Calculations on RbIr2B2(001) surface (I4/mmm) with r²SCAN+rVV10 yield a surface energy γ of 0.5 J m-2.

With HSE06, we obtain for boron nitride (P63mc) a net magnetization of 0.0 μ_B/atom.

Calculations on vanadium oxyhydroxide (Pnma) with r²SCAN yield a net magnetization of 0.5 μ_B/atom.

With r²SCAN+rVV10, we obtain for Ge3Ir2Te3 (R-3) a bulk modulus of 110 GPa.

With r²SCAN, we obtain for Mn2CoAu (P4/nmm) a D_calc of 10.78 g/cm³, an energy relative to competing phases of 52 meV atom⁻¹, a crystal binding energy relative to isolated atoms of 3.87 eV atom⁻¹ and an electronic density of states at the Fermi level N(E_F) of 0.31 per eV per atom.

Calculations on Re2BC (P-3m1) with r²SCAN yield a D_calc of 16.10 g/cm³, an energy relative to competing phases of 37 meV atom⁻¹, a crystal binding energy relative to isolated atoms of 7.41 eV atom⁻¹ and an electronic density of states at the Fermi level N(E_F) of 0.25 per eV per atom.

With r²SCAN, we obtain for ZnBe3Se4 (Pmn21) a volume per atom of 18 Å³/atom.

Calculations on HgIn14Ge6S28(011) surface (P-1) with r²SCAN (remark: may be polar) yield a surface energy γ of 0.2 J m-2.

Calculations on Cu2InS3 (Cc) with r²SCAN yield a volume per atom of 20 Å³/atom.

Calculations on LiAc2NbO6 (P21/c) with r²SCAN yield a D_calc of 8.03 g/cm³, an energy relative to competing phases of -27 meV atom⁻¹ and a crystal binding energy relative to isolated atoms of 6.53 eV atom⁻¹.

Calculations on PbPa2O6 (P-31m) with r²SCANh yield a volume per atom of 17 Å³/atom.

Calculations on a neutral nitrogen monovacancy (V(N)) in KHf2N3 (P-3m1) with r²SCAN yield a change in net spin moment caused by a single vacancy of 0.00 μB.

With r²SCAN, we obtain for Mg6HgIn (P-6m2) a net magnetization of 0.0 μ_B/atom.

With r²SCAN+rVV10, we obtain for Hf2GaGe2Te (Cmcm) a D_calc of 10.07 g/cm³, a crystal binding energy relative to isolated atoms of 5.14 eV atom⁻¹ and an electronic density of states at the Fermi level N(E_F) of 0.312 per eV per atom.

With r²SCAN, we obtain for Zn3Ga10GeAs14 (C2) a net magnetization of 0.0 μ_B/atom.

With r²SCAN+U, we obtain for Ca4Ni3Cr(P2O7)4 (P1) a formation enthalpy of -2.6 eV atom⁻¹.